CsLiSnBr4Cl2 in C2, #5, -2% (001) biaxial strain
functional: DFT-PBEsol
volume: 34.1 Å³/atom

Cd4MgSe5 in I-4m2
functional: DFT-r2SCAN
formation energy: -0.90 eV/atom

Tl2BaCd2O4 in C2/m
functional: MACE-MPA-0+D3(BJ) (machine-learned potential)
lowest optical phonon at the zone centre (negative if imaginary): 31.23 cm⁻¹

Sr2PdPtH8 in C2/m, #12
functional: PET-MAD-S 1.6 (machine-learned potential)
formation energy: -0.47 eV/atom

CoAgNi4Ga2 in I4/mmm, #139
functional: DFT-r2SCAN
net magnetic moment: 0.28 μB/atom

In3Al2P5 in I-4m2, #119
functional: PET-OMat-S (machine-learned potential)
formation energy: -0.37 eV/atom

Cd3TeS2 in C2, #5
functional: DFT-PBEsol
remark: without LO-TO splitting
highest zone-center phonon frequency: 300 cm-1

CoIn2SnBi in P3m1, #156
functional: DFT-r2SCAN
density of states within about 0.2 eV of the Fermi level: 0.566 states/eV per atom

TaZrCN in P6_3mc, #186
functional: DFT-PBEsol
formation energy: -1.16 eV/atom

CsRbTe in P4_2/mmc, #131
functional: PET-OMAD-S (machine-learned potential)
lowest optical phonon at the zone centre (negative if imaginary): 40.33 cm⁻¹

silica (SiO2) in C2, #5, [100] axis strained by +1.5%, remaining dimensions unchanged
functional: CHGNet 0.3.0 (machine-learned potential)
energy relative to the unstrained cell: 1.005 meV/atom
uniaxial stress, positive in tension: 1.268 GPa

HfIrAuIn in F-43m, #216
functional: DFT (LDA)
formation energy: -0.47 eV/atom

BaCuO2 in Cmcm
functional: DFT-HSE06
remark: doubtful: it includes the strain energy of another functional's geometry
formation energy: -1.69 eV/atom

YIn2GaN4 in P-42m
functional: DFT-r2SCAN
static dielectric constant: 12.2

LaScNi2Al2 in P-3m1, #164
functional: PBEsol+DMFT
calculated band gap: 0.00 eV

YNiAuZn in R3m, #160, cell parameters taken from YNiCuZn
functional: DFT-PBEsol
density of states within about 0.2 eV of the Fermi level: 0.518 states/eV per atom
mean Fermi velocity: 5.426 10⁵ m/s

BaPdInZn2 in I4mm, #107, cell parameters taken from BaPdInSn2
functional: SG4
density of states within about 0.2 eV of the Fermi level: 0.706 states/eV per atom

Sr2HfSe4 in I4/mmm
functional: DFT-PBEsol
formation energy: -1.61 eV/atom

NbCo5 in Cmmm, #65
functional: DFT-r2SCAN
lowest optical phonon at the zone centre (negative if imaginary): 147.3 cm⁻¹

MgCdZn2S4 in P-42m, #111, +1% (001) biaxial strain
functional: DFT-HSE06
remark: without LO-TO splitting
highest zone-center phonon frequency: 346 cm-1

YSc3In2N6 in P3m1, #156, +1.5% (10-10) biaxial strain
functional: HISS
calculated band gap: 1.98 eV

Sc2SnSe in R-3m, #166
functional: optB88-vdW
remark: doubtful: it relaxed to a cell whose proportions differ from the given one's by over 8%
density of states within about 0.2 eV of the Fermi level: 0.482 states/eV per atom
mean Fermi velocity: 3.459 10⁵ m/s

Rh10ZnCd in I4/mmm, #139
functional: PET-OMat-S (machine-learned potential)
bulk modulus: 203 GPa

Ni6SnSb in P-6m2
functional: DFT-r2SCAN
formation energy: -0.11 eV/atom

VPd2Zn in P4/mmm, #123
functional: vdW-DF-C09
formation energy: -0.38 eV/atom

Cs3TeO4H in P-43m, #215
functional: AM05
remark: doubtful
mean electronic relative permittivity: 2.877
long-wavelength refractive index (mean over directions): 1.696

Y3In3ZrTe8 in R-3m, #166
functional: DFT-HSE06
calculated band gap: 0.00 eV

Ba4SiGeO8 in Pmn2_1, #31, at p = 4 GPa
functional: r2SCAN+D3(BJ)
calculated band gap: 5.50 eV

Mo3V in Cmcm, #63
functional: DFT-PBEsol
elastic Debye temperature: 465.0 K

NbPdAl in I4mm, #107
functional: DFT-r2SCAN
resistivity from phonons at 300 K (in the basal plane): 11.70 μΩ cm
resistivity from phonons at 300 K (along c): 14.63 μΩ cm
electron-phonon coupling constant λ: 0.191
electrons' mean free path at 300 K: 15.94 nm

Ca2Li2HfSe5 in C2/m, #12
functional: rev-vdW-DF2
mean electron effective mass: 0.40 m_e

CdTi2Mo in P4/mmm, #123, cell parameters taken from MgTi2Mo
functional: DFT (LDA)
density of states within about 0.2 eV of the Fermi level: 0.941 states/eV per atom
mean Fermi velocity: 3.075 10⁵ m/s